| Formula | Space group | System | Theory | Remark | Result |
|---|---|---|---|---|---|
| high-temperature BaGeO<sub>3</sub> | - | - | r2SCAN+D3(BJ)-ATM | doubtful: it includes the strain energy of another functional's geometry | formation enthalpy -2.52 eV per atom |
| Be1 Cd4 Te5 | Imm2, No. 44 | - | GW (G0W0 from r2SCAN) | - | theoretical direct band gap 1.968 eV |
| Cs1 Na1 O2 Pd1 | C2/m, No. 12 | - | HSE | - | effective mass of electrons 0.67 m₀ |
| Pb2SnS2Te | P-3m1 | -1.2% uniaxial strain along [0001] | PET-OMAD-S (machine-learned potential) | - | volume 27.3 Å^3/atom |